Ca<sub>4</sub>GaSb in P4/mmm, No. 123, neutral antisite gallium on the antimony sublattice, 24-atom cell; r²SCAN; density of states within about 0.4 eV of the Fermi energy 0.612 states/eV per atom
Cu2AuMg in I4/mmm, #139, Pd atom occupying an Au lattice site, 20% Pd-doped; r²SCAN-L; density of states within about 0.4 eV of the Fermi energy 0.299 states/eV per atom
MgScNb<sub>2</sub>N<sub>4</sub> in P2/m, No. 10, neutral antisite scandium on the magnesium sublattice, 32-atom cell; HISS; density of states within about 0.4 eV of the Fermi energy 0.238 states/eV per atom
Ru<sub>5</sub>Co<sub>2</sub> in R-3m, No. 166; GGA-PBEsol; density of states within about 0.4 eV of the Fermi energy 1.191 states/eV per atom; spin polarisation near the Fermi level -16.17 %; highest spin moment of any atom 1.593 Bohr magnetons
MgGa12 in Im-3, neutral Mg vacancy, 52-atom cell; HSE; density of states within about 0.4 eV of the Fermi energy 0.326 states/eV per atom
Ni<sub>6</sub>AuAg<sub>3</sub>Sn<sub>2</sub> in P3m1, No. 156; LAK (remark: doubtful); density of states within about 0.4 eV of the Fermi energy 0.752 states/eV per atom
CsCl-type PdIn, cobalt on the palladium site, 1 in 16; r²SCAN; density of states within about 0.4 eV of the Fermi energy 0.330 states/eV per atom; spin polarisation near the Fermi level -4.72 %; net μ<sub>spin</sub> per cell 1.475 Bohr magnetons; highest spin moment of any atom 1.706 Bohr magnetons
La2Cu4As2P in C2221; optPBE-vdW; density of states within about 0.4 eV of the Fermi energy 0.453 states/eV per atom